Simulation summary

With r2SCAN+U+rVV10, we obtain for triclinic Ti16GdGe15O48 [#1] a shear modulus of elasticity of 30 GPa and a Young's modulus (Y) of 77 GPa. Calculations on triclinic W2BiSe2S2BrCl2 [#1] with DFT-r2SCAN yield a shear modulus of elasticity of 12 GPa and a Young's modulus (Y) of 30 GPa. With DFT-r2SCAN, we obtain for rhombohedral Ga14Zn6Cu31 [#160] a shear modulus of elasticity of 67 GPa and a Young's modulus (Y) of 173 GPa. Calculations on monoclinic Sn12Au3Pd8Ir [#10] with DFT-r2SCAN yield a shear modulus of elasticity of 32 GPa and a Young's modulus (Y) of 87 GPa.